Computed values

With DFT (PBEsol), we obtain for a (100) film of Pd2Ni3 (about 7 Å thick ({211} on the underlying cubic axes), with Pt for the outermost Pd) a mean density of states in a window of roughly ±0.2 eV centred on E_F of 1.741 states/eV per atom, a spin polarization around the Fermi energy of -73.75 % and a maximum site-projected spin moment of 0.865 Bohr magnetons. With DFT (PBEsol), we obtain for substitutional cobalt on the nickel site in ThNi2B2C in I4/mmm (1 in 10) a mean density of states in a window of roughly ±0.4 eV centred on E_F of 0.502 states/eV per atom. Calculations on the (100) face of indium(I) chloride (InCl) in Cmcm (4.3 Å film) with HSE06@PBE yield an electron affinity χ of 2.75 eV. With r2SCAN meta-GGA, we obtain for the neutral silicon vacancy in CaF2-type cobalt disilicide (24-atom cell, Si-rich) (remark: doubtful: it includes the strain energy of another functional's geometry) an E_form of 2.76 eV. With r2SCAN+rVV10, we obtain for substitutional indium on the zinc site (site 1 of 2) in 4H-zinc sulphide (1 in 16) (remark: doubtful: it includes the strain energy of another functional's geometry) a ΔE_sub of 2.17 eV. With DFT-LDA, we obtain for substitutional sulfur on the bromine site (site 1 of 2) in Ru2Cl3Br3 in Amm2 (8.33% S) (remark: doubtful: the average over energy may be far from the value at the Fermi level itself, and can even change the other way) a mean density of states in a window of roughly ±0.4 eV centred on E_F of 0.677 states/eV per atom. With DFT (PBE), we obtain for a neutral lead-on-iron antisite defect (site 2 of 2) in PbFe2ZrO6 in R3 (30-atom cell) (remark: not the ground state) an average outward breathing displacement of the defect's nearest neighbours of 0.444 Å and a displacement d_max of the most displaced host atom of 0.455 Å. Calculations on a (010)-oriented NbWMo surface in Fmm2 (11.3 Å film) with DFT (PBEsol) yield a work function of 4.65 eV. Calculations on a neutral Ga-on-In antisite in InGaS3 in R3c (40-atom cell, from the pure elements) with optB86b-vdW (remark: doubtful: it includes the strain energy of another functional's geometry) yield an E_form of 0.06 eV. Calculations on La5Pb3 in P63/mcm with RPBE yield a mean density of states in a window of roughly ±0.4 eV centred on E_F of 1.067 states/eV per atom. With revTPSS, we obtain for a 2D slab of arsenic selenide (As2Se3) in C2/m (2 layers) an electron affinity χ of 4.43 eV. Calculations on a 2D slab of bismuth telluride (Bi2Te3) in R-3m (2 layers) with r2SCAN+D3(BJ) yield an electron affinity χ of 4.31 eV. In the lab, Bi2Te3 (R-3m) shows an electron affinity of 5.2 eV. With r2SCAN meta-GGA, we obtain for a (10-10)-oriented NiMoP2 surface in P63/mmc (14.5 Å film) a work function of 4.96 eV. Calculations on a (001)-oriented anti-rutile dititanium nitride surface (4.6 Å film) with PET-OMat-S (machine-learned potential) yield a surface energy σ of 2.57 J/m2. Calculations on Cd3Se2Te in P3m1 with r2SCAN+D3(BJ) yield a computed widest band gap in the vicinity of the Fermi level of 0.553 eV and a computed energy gap between occupied and unoccupied states of 0.553 eV. With PBE+D3(BJ), we obtain for a (11-20)-oriented Ga2AlPAs2 surface in P3m1 (7.9 Å film) an E_vac − E_VBM of 5.21 eV.